Simulation summary

With PET-OMat-S (machine-learned potential), we obtain for NiCaAsN (space group P4/nmm) a lowest optical phonon at the zone centre (negative if imaginary) of 119.2 cm⁻¹.
With BEEF-vdW, we obtain for ZnTe (space group P6422) (under biaxial strain of +1.2% in the (11-20) plane) a lowest optical phonon at the zone centre (negative if imaginary) of -26.96 cm⁻¹.
With HSE06 hybrid DFT, we obtain for Cu3Au-type InPt3 a lowest optical phonon at the zone centre (negative if imaginary) of 105.0 cm⁻¹.
With GGA-PBEsol, we obtain for ScSbO4 (space group Cmmm) (on the lattice of ScBiO4) a lowest optical phonon at the zone centre (negative if imaginary) of 155.8 cm⁻¹.
Calculations on InZr2N (space group R-3m) with r2SCAN meta-GGA yield a lowest optical phonon at the zone centre (negative if imaginary) of 89.33 cm⁻¹.
With SevenNet-l3i5 (machine-learned potential), we obtain for SnSrF6 (space group R-3) a lowest optical phonon at the zone centre (negative if imaginary) of 56.89 cm⁻¹.
With GGA-PBEsol, we obtain for ScGaAl2N4 (space group Cmmm) (+1% biaxial strain in the (100) plane) a lowest optical phonon at the zone centre (negative if imaginary) of 173.9 cm⁻¹, a mean lattice thermal conductivity at 300 K of 12.45 W/(m K) and a mean lattice thermal conductivity at 300 K with a single isotope of each element of 12.51 W/(m K).
With HISS, we obtain for In4AgNi (space group P4/mmm) (at 3 gigapascals) a lowest optical phonon at the zone centre (negative if imaginary) of 80.03 cm⁻¹.
Calculations on SnLa2Te (space group R-3m) with PET-OMat-S (machine-learned potential) yield a lowest optical phonon at the zone centre (negative if imaginary) of 89.55 cm⁻¹.
Calculations on SnGe5Pb2 (space group Cmm2) with PET-OMAD-S (machine-learned potential) yield a lowest optical phonon at the zone centre (negative if imaginary) of 26.28 cm⁻¹.
Calculations on MgCl2 (space group I-42d) with N12 (remark: doubtful: it relaxed to a cell whose proportions differ from the given one's by over 8%) yield a lowest optical phonon at the zone centre (negative if imaginary) of 86.13 cm⁻¹, a mean electronic relative permittivity of 1.955, a long-wavelength refractive index (mean over directions) of 1.398 and a birefringence (extraordinary less ordinary index) of 0.005. In experiments on MgCl2 (R-3m), the refractive index is 1.675 (at 589 nm).
Calculations on Cd5ZnS4Te2 (space group P1) with Stillinger-Weber (force field) yield a lowest optical phonon at the zone centre (negative if imaginary) of 71.49 cm⁻¹.